[r2SCAN+rVV10] cesium platinide [P6₃/mmc, No. 194]: enthalpy of formation = -0.09 eV atom⁻¹